Calculated properties

compound, symmetry, theory, ΔHf [eV per atom]
Gd2MgSi2, "P4/mbm, No. 127", DFT (r2SCAN), -0.7